[rev-vdW-DF2//r2SCAN+rVV10] pristine (100) surface of TiN, reaction RuO4 → RuO3* + O* at a full inhibitor layer of 1-hexyne (bound by BuCCH → C6H9* + ½ H2; 5.6 per nm²), less one molecule per cell,, 1.78 nm² supercell (remark: not checked against measurements; a surface atom is drawn up, over an unknown barrier; its electronic state is in doubt; other bonds change too; the inhibitors move aside, over an unknown barrier): reaction energy from the separated reactants to the adsorbed products = -5.29 eV
[transition-state theory on optB88-vdW//r2SCAN+rVV10] bare W(110) surface, reaction MoOCl4 → MoOCl3* + Cl* at a full inhibitor layer of butanethiol (bound by BuSH → C4H9S* + ½ H2; 6.1 per nm²), less one molecule per cell,, surface cell area 1.48 nm², p = 10 Pa (remark: not checked against measurements; from a constrained structure, not a true saddle; other bonds change too; the inhibitors move aside, over an unknown barrier; the reference layer relaxed to a lower form; with estimated vibrations): Arrhenius activation energy at 400 °C, relative to the adsorbed state = 0.30 eV, log10 of the rate constant from the adsorbed state in s⁻¹ at 400 °C = 11.0, base-10 logarithm of the reverse rate coefficient in s⁻¹ at 400 °C = 9.0, log10 of the one-way (forward) rate per site in s⁻¹ at 400 °C, with no reverse reaction = 4.1
[rev-vdW-DF2//r2SCAN+rVV10] OH-covered m-HfO2(-111) (terminal hydroxyls: 2.3 nm⁻², bridging hydroxyls: 2.3 nm⁻²), reaction BuSH → SBu* + H* (by S-H scission; BuSH = butanethiol), 1.31 nm² supercell (remark: not checked against measurements): reaction energy from the separated reactants to the adsorbed products = -0.99 eV
[transition-state theory on rev-vdW-DF2//r2SCAN+rVV10] amorphous SiO2 surface with an OH density of 4.1 nm⁻², tetrakis(dimethylamido)hafnium adsorbed on a full inhibitor layer of (dimethylamino)dimethyl(octyl)silane (bound by SiMe2(nOct)(NMe2) + H* → SiC10H23* + C2H7N; 2.8 per nm²), less one molecule per cell,, 1.45 nm² supercell (remark: not checked against measurements; a better pose may have been missed; one patch of a glass that a learned potential made; the reference layer relaxed to a lower form; the slab has a lower form; with estimated vibrations): Arrhenius activation energy of molecular desorption at 250 °C = 0.64 eV, decadic logarithm of the molecular desorption rate constant in s⁻¹ at 150 °C = 11.4, decadic logarithm of the molecular desorption rate constant in s⁻¹ at 250 °C = 12.9
[transition-state theory on rev-vdW-DF2//r2SCAN+rVV10] bare Ru(0001) surface, reaction HfCp2Me2 → C12H15Hf* + H* (by C-H scission; HfCp2Me2 = bis(cyclopentadienyl)dimethylhafnium) at a full inhibitor layer of butanal (bound by butanal → C4H7O* + ½ H2; 3.8 per nm²), less one molecule per cell,, surface cell area 1.57 nm², p = 10 Pa (remark: not checked against measurements; an unconfirmed saddle; with estimated vibrations): Arrhenius activation energy at 250 °C, relative to the adsorbed state = 0.05 eV, log10 of the rate constant from the adsorbed state in s⁻¹ at 250 °C = 10.1, base-10 logarithm of the reverse rate coefficient in s⁻¹ at 250 °C = 7.6, lg of the reactive collision probability at the surface at 250 °C = -1.3
[r2SCAN+rVV10] bare Cu(111) surface, reaction Ru(tmm)(CO)3 → Ru(tmm)(CO)2* + CO* (Ru(tmm)(CO)3 = tricarbonyl(trimethylenemethane)ruthenium) at a full inhibitor layer of (dimethylamino)dimethyl(octyl)silane (bound by SiMe2(nOct)(NMe2) → SiC12H28N* + ½ H2; 1.3 per nm²), less one molecule per cell,, 1.48 nm² supercell: Bader net atomic charge of the reacting Cu at the saddle point = 0.14 e, Bader net atomic charge of the reacting Ru at the saddle point = 0.61 e, Bader net atomic charge of the reacting C at the saddle point = 0.71 e
[transition-state theory on HSE06-D3(BJ)//r2SCAN+rVV10] rutile SnO2(110) with 4.7 nm⁻² terminal OH and 4.7 nm⁻² bridging OH, reaction O-H* + MoOCl4 → O-MoCl4(OH)*, surface cell area 1.29 nm², p = 10 Pa (remark: r2SCAN+rVV10 missed its lab check on sticking probabilities; a lower, reacted state exists; includes a surface proton's move; other bonds change too; sensitive to the slab's thickness; the product can fall back, so it assumes a further step that takes 1 s; the saddle may be that of another motion; with estimated vibrations): log10(r_net / s⁻¹) per site at 150 °C, competing reactions neglected = -10.7, log10(r_net / s⁻¹) per site at 250 °C, competing reactions neglected = -8.8, log10(r_net / s⁻¹) per site at 350 °C, competing reactions neglected = -9.1, log10(r_net / s⁻¹) per site at 450 °C, competing reactions neglected = -9.8